First-principles data

* CdMgCl4, free-standing 2D crystal: PBE+D3(BJ) electron affinity 4.0 eV
* antimony telluride, free-standing 2D crystal, +1.5% biaxial strain in its plane: GGA-PBEsol electron affinity 4.5 eV
* AgPb4O4Cl, free-standing 2D crystal: GGA-PBE electron affinity 2.8 eV
* ZrSnS4, free-standing 2D crystal, +0.5% biaxial strain in its plane: GGA-PBEsol electron affinity 6.4 eV